First-principles data

r2SCAN gives Mo6 Nb1 Ta1 Ti1 (P312) a formation energy of -0.1 eV/atom.
PET-MAD-S 1.6 (machine-learned potential) gives a v_{Pt}× center (next to 4 Ag and 8 Pt) in Ag1 Pt6 Zr1 (P4/mmm) (32-atom supercell, referenced to the pure elements) an E_f of 1.4 eV.
PBEsol predicts that a Bi_{In} center in antiperovskite Co3InN (1-in-7 replacement) has a density of states within about 0.4 eV of the Fermi energy of 0.791 states/eV per atom, a spin polarization near EF of -41.33 %, a net μ_spin per cell of 19.04 μ_B and a largest on-site spin moment of 0.900 μ_B.
r2SCAN+rVV10 predicts that the (11-20) surface of AuCoS2 (P63/mmc) (6.6 Å film) has an electron affinity of 5.3 eV.
r2SCAN predicts that MnNb5Ge2 (P-4m2) (remark: doubtful: a missing or small moment may come from starting with too little spin, or none) has a bulk modulus K of 191 GPa.
rVV10 gives B substituting for Ge (next to 2 S and 4 Se) in Sn2Ge2SSe7 (Pm) (1 in 4) an energy of substitution of 0.1 eV.
PET-MAD-S 1.6 (machine-learned potential) predicts that P1 Sc1 Zr2 (Cmcm) has a volume per atom of 20 Å³ per atom.
HISS gives a Sr_{i}× center in Ba2 Pd9 Sr1 (C2/m) (supercell of 36 atoms) a density of states within about 0.4 eV of the Fermi energy of 0.305 states/eV per atom.
r2SCAN+rVV10 predicts that the (111) surface of AuGa2 (Fm-3m) (3.5 Å film) (remark: doubtful: it includes the strain energy of another functional's geometry) has a specific surface energy of 0.8 J/m2.
HSE06 predicts that a (0001) slab of Eu1 Hg3 (P6_3/mmc) (slab thickness = 10.1 Å) (remark: not the ground state) has a density of states within about 0.2 eV of the Fermi energy of 0.540 states/eV per atom, a spin polarization near EF of 13.29 % and a largest on-site spin moment of 7.019 μ_B.
BEEF-vdW predicts that a v_{Ga}× center (5-fold site) in Ag1 Cu4 Ga3 Y2 (P-4m2) (supercell of 30 atoms) has a density of states within about 0.4 eV of the Fermi energy of 0.553 states/eV per atom.
r2SCANh gives a neutral P-on-Sb antisite (next to 4 Ga) in InGa7P6Sb2 (Pm) (32-atom cell) a theoretical largest energy gap near the Fermi level of 1.345 eV and a theoretical highest occupied to lowest unoccupied eigenvalue gap of 1.345 eV.
rev-vdW-DF2 predicts that P1 S9 Se2 Ta2 W4 (P1) (two widely spaced dopants) (remark: doubtful: it includes the strain energy of another functional's geometry) has a pair association energy (negative favors association) of -0.013 eV.
rMS-RPBEl predicts that Bi4S3OTe2 (C222) (remark: doubtful: it includes the strain energy of another functional's geometry) has an E_mix (ref. Bi2O2Te and Bi2S2Te, both I4/mmm) of 67.30 meV per atom.
LDA gives a neutral Te vacancy (site 2 of 4) in Ge3STe2 (P1) (48-atom cell, from the pure elements) (remark: doubtful: it includes the strain energy of another functional's geometry) an E_f of 1.5 eV.
PBEsol predicts that a Bi_{Ge} center (site 6 of 6) in C1 Ge6 Si6 Sn1 (Cm) (1-in-18 replacement) has a density of states within about 0.4 eV of the Fermi energy of 0.112 states/eV per atom.